DFT results

Calculations on the Si-O bond-breaking step in the wet etch of Si(CH3)3-OSiH3 (low-k organosilicate glass cluster model) by aqueous HF with HCl (3 additional explicit water molecules, 1 M preassociated etchant, direct pathway without adduct formation) with PBE0-D3(BJ)/SMD//B3LYP-D4 (remark: this method missed its lab check; the change with temperature is unreliable) yield a log10 k (Eyring, per bond, k in s⁻¹, 80 °C, 1 M preassociated etchant) of -1.5.
Calculations on the aqueous cleavage of the Ga-As bond of Ga(OH)2(H2O)-AsH2 (a cluster model of GaAs) by H3PO4 (1 further explicit water, etchant at 1 mol/L, a path on which the metal first binds the new group) with PBE0-D3(BJ)/SMD//B3LYP-D4 (remark: this method missed its lab check; a structure keeps a stray imaginary mode; includes the metal's uptake of water; the metal may hold too few waters) yield a ΔG(separated reactants → reactant complex) at 25 °C of -34.8 kJ mol⁻¹.
Calculations on H_i diffusion in Ni2Si (Pnma) (highest-energy TS for 3D migration, H coordination: 3 Ni + 1 Si) with r2SCAN (remark: rough, from a coarse k-mesh) yield a relaxation volume of 3.9 Å^3.
With one-shot HSE06 on r2SCAN+rVV10 orbitals and geometries, we obtain for a free-standing (010) film of 6 cation layers cut from polar orthorhombic (Pca21) HfO2 (polar axis c, with 2 × (O replaced by NH) on each face per 26 Å² cell) (remark: not checked against measurements; sensitive to the arrangement of H; the k-mesh can miss a band edge) an energy from the valence band maximum to the vacuum level (average of both surfaces) of 6.17 eV, an E_vac − E_CBM averaged over both faces of 1.64 eV and a computed band gap (counting any surface states) of 4.53 eV.
Calculations on the uncharged aqueous species [HfF(OH)3(H2O)2] (distorted octahedral, S = 0) with ωB97M-V/SMD//B3LYP-D4 with no outer waters yield a bond order between hafnium and fluorine from Wiberg analysis of 0.61, a smallest WBI between Hf and coordinated OH⁻ of 0.79, a largest Hf–hydroxide Wiberg bond order of 0.85, a smallest Wiberg bond order among the Hf–OH2 bonds of 0.28 and a max Wiberg BO for Hf–aqua bonds of 0.29.
Calculations on a Ga atom (bonded to 4 O; 3.04 Å from the defect) at an O vacancy (charge +2; the missing O was bonded to 1 In, 1 Ga and 1 Zn; nearest metals Zn at 2.2 Å, Ga at 3.0 Å, Zn at 3.4 Å, In at 3.4 Å and Zn at 3.4 Å) in a-InGaZnO4 at a low density of 5.24 g/cm³ with r2SCAN (remark: not checked against measurements; a learned potential made the glass; the structure isn't a minimum in HSE06; includes a lasting rearrangement of the glass; without the cell's charged background, about 0.2 eV higher per unit of positive charge; with the core hole its sign may differ) yield an initial-state Ga 1s core-level shift (CLS) from the mean Ga binding energy in the defect-free film of 0.20 eV and a Ga 1s binding energy shift without final-state effects, relative to the same atom in the absence of the defect of 0.36 eV.
Calculations on Ir(111), with a quarter layer of O in fcc hollows (2×2), after adsorbing 7.9 Cl per nm² (1.02 nm² surface cell) with r2SCAN+rVV10 yield a broken back-bond count per simulation cell of 0.0.
Calculations on the complex formed by lanthanum substituting for aluminum and hydrogen at an interstitial site in alpha-Al2O3 (charge -1, C1 symmetry, atom: the defect's H, with 2 Al, 3 O and 1 La as neighbours) with r2SCAN yield an Einstein frequency along the stiffest axis (all other atoms fixed) of 1945 cm^-1, a second-highest vibrational wavenumber from the single-atom partial Hessian (all other atoms frozen) of 1428 cm^-1 and an Einstein wavenumber along the softest principal axis (all other atoms fixed) of 1176 cm^-1.
Calculations on CN on N-precovered Ru(0001) (5.9 N/nm²) (surface cell area 1.02 nm²) with rev-vdW-DF2 yield a minimum bond length from adsorbed-species carbon to surface ruthenium of 1.98 Å, a minimum bond length from adsorbed-species nitrogen to surface ruthenium of 2.28 Å and a C–N bond distance in the adsorbate of 1.23 Å.
Calculations on a single Cu adatom on Ta(110) with Sb in a quarter of its top layer with transition-state theory on RPBE with r2SCAN+rVV10's prefactor (remark: not checked against measurements; probably depends on the cell's size; the added element's arrangement is assumed) yield a k_hop per path along the easiest direction (T = 25 °C) of 690 s⁻¹, a k_hop per path along the easiest direction (T = 100 °C) of 55000 s⁻¹, a k_hop per path along the easiest direction (T = 250 °C) of 8.2e+06 s⁻¹ and a k_hop per path along the easiest direction (T = 400 °C) of 1.3e+08 s⁻¹.
With HSE06 on r2SCAN+rVV10 cells, we obtain for borosilicate glass with four B to 15 Si (remark: the glass is a bond-switching model) a computed bandgap including band-tail states of 7.48 eV.
Calculations on lithium substituting for gallium in GaN (μ_tot(q = 0) = 2 μB, μ_tot(q = -1) = 1 μB) with DD-r2SCAN (remark: from an extrapolated curve; such barriers missed their lab check, and real ones can be far lower) yield a ΔEb for electron capture, q = 0 (classical, from potential energy curves along the configuration coordinate) of 1.55 eV, an activation barrier for capture of an electron at charge 0, Marcus model of 1.78 eV, a height of the crossing point above the initial-state minimum in the configuration coordinate diagram, hole capture at q = -1 of 0.06 eV and a Marcus hole-capture barrier, q = -1 of 0.02 eV.